Calculated properties

Calculations on Be$_{2}$LiF$_{5}$ in P2$_{1}$ with r2SCAN+rVV10 yield a lowest optical vibration of 51 cm⁻¹, a highest vibration at Γ, with the longitudinal shift of 998 cm⁻¹, a total width of the hyperbolic ranges of 305 cm⁻¹ and a lowest polar vibration of 354 cm⁻¹.

Calculations on BiTlBa$_{2}$ in Fm$\bar{3}$m with DFT-r2SCAN yield a magnetic moment of 0.0 μB per atom.

With DFT-HSE06, we obtain for TlCl in Cmcm a calculated band gap of 3.0 eV. Measurements on TlCl (cubic, Pm-3m) find a band gap of 3.2 eV.

Calculations on rutile TiO$_{2}$ with DFT-HSE06 yield a formation energy of -3.2 eV per atom. When it is measured, the formation enthalpy is -944 kJ/mol (rutile, 298 K).

With a calculation of effective masses (r2SCAN on HSE06's structure, without spin-orbit coupling), we obtain for CuMg4AsS3 in P3m1 a hole mass in the lightest direction of 0.22 mₑ, a holes' distance to the next band at their edge of 0.00 eV, an electrons' least distance to the next band, among the states near their edge of 0.71 eV, a holes' least distance to the next band, among the states near their edge of 0.00 eV, a distance from the electrons' edge to the other spin's of 0.00 eV and a distance from the holes' edge to the other spin's of 0.00 eV.

With r2SCAN+rVV10, we obtain for La$_{2}$SiBr$_{2}$ in P2$_{1}$/m a magnetic moment of 0.0 μB per atom.

Calculations on AuLa in Cmcm with DFT-r2SCAN yield a calculated band gap of 0.0 eV.

With r2SCAN+D4, we obtain for HgCuSBr in Pmn2$_{1}$ a magnetic moment of 0.0 μB per atom.

Calculations on SrNaAs in P$\bar{6}$2m with r2SCAN+rVV10 yield a density of 3.85 g/cm³, an energy above competing phases of -78 meV/atom and a cohesive energy of 3.12 eV/atom.

Calculations on La$_{2}$C$_{2}$Te in P3$_{1}$21 with DFT-PBEsol yield a density of 6.29 g/cm³ and a states at Fermi level of 0.34 per eV per atom.

With r2SCAN+rVV10, we obtain for Na$_{2}$Al$_{2}$O$_{7}$B$_{2}$ in P$\bar{3}$1c (remark: without LO-TO splitting) a highest zone-center phonon of 1288 cm⁻¹.

With DFT-HSE06, we obtain for AlNbO4 in Pbcn a calculated band gap of 4.3 eV.

With DFT-r2SCAN, we obtain for LiBa2GaO4 in Cmc21 a formation energy of -2.5 eV per atom.

With DFT-PBEsol, we obtain for PdO2 in Pnnm (temperature: 300) a lattice thermal conductivity in its best direction at 300 K by the Boltzmann equation in PBEsol of 139.40 W/(m K), a lattice thermal conductivity in PBEsol at 300 K in the worst direction of 72.04 W/(m K), a ratio of the lattice thermal conductivity in PBEsol at 300 K in the best direction to that in the worst of 1.9, a mean lattice thermal conductivity with one isotope of each element at 300 K by the Boltzmann equation in PBEsol of 108.83 W/(m K), a mean width of the phonons, as a share of their frequency, at 300 K by the Boltzmann equation in PBEsol of 0.3 % and a share of the lattice thermal conductivity that is tunnelling between modes at 300 K by the Boltzmann equation in PBEsol of 0.0 %.

Calculations on HoPd5Ge in P4/mmm with DFT-r2SCAN yield a formation energy of -0.7 eV per atom.

With DFT-r2SCAN, we obtain for BaPtH6 in R-3m a magnetic moment of 0.0 μB per atom.